When type-A CoSi₂ contact on Si(111), CoSi₂(111)∥Si(111), with Bi dopant atoms on interfacial Si sites (1.95×10¹⁴/cm²) is calculated with r²SCAN (remark: the contact is strongly strained; an idealized interface; this method failed its lab check), the E(impurity at interface) − E(impurity in bulk Si) is -0.49 eV, the bulk-to-interface segregation energy ΔE_seg (CoSi₂ bulk reference) is -1.65 eV and the partition energy in CoSi₂ relative to Si is 1.16 eV.